Simulation summary

GGA-PBEsol gives Zn2CdHg4STe6 (Cm) an enthalpy of mixing ΔH<sub>mix</sub> from the Cm end members Cd<sub>3</sub>Hg<sub>4</sub>STe<sub>6</sub> and Zn<sub>3</sub>Hg<sub>4</sub>STe<sub>6</sub> of 5.069 meV per atom.